Task: estimate the PBEsol result for MnFe2Pt2Ni5 in P4/mmm, No. 123 (-0.5% uniaxial strain along [100]).
Answer: computed band gap Eg 0.0 eV

Q: What does HSE06 give for SrPbZn2O2S2 in P3m1 (-2.4% uniaxial strain along [11-20])?
A: The computed minimum vertical band gap is 3.327 eV and the optical transition energy (median) is 7.051 eV.

Q: What does HSE06+D3(BJ) give for ZrPtSe3Te in Cm (at 1.5 GPa)?
A: The average DOS within approximately ±0.2 eV of the Fermi level is 0.097 states/eV per atom.

Q: What does rVV10 give for C4H4As8 in P21/c, No. 14 (at 6 GPa)?
A: The average volume per atom is 15 Å3/atom.